formula  case  functional  remark  result
Cl-transfer step from adsorbed WCl3 to the W(110) surface, WCl3* → WCl2* + Cl*  -  RPBE//rev-vdW-DF2  this method puts whole depositions too far uphill  reaction energy at infinite separation of the adsorbed species -0.68 eV
amorphous 1:1:2 indium-gallium-zinc oxide  Zn atom (bonded to 4 O; 4.00 Å from the defect) at an O vacancy (charge 0; the missing O was bonded to 1 Ga and 3 Zn; nearest metals Ga at 1.4 Å, Zn at 1.7 Å, Zn at 2.0 Å, Zn at 2.2 Å and In at 2.9 Å)  HSE06 on r²SCAN geometries  such values missed their lab check; a learned potential made the glass  ⁶⁷Zn C_Q 22.2 MHz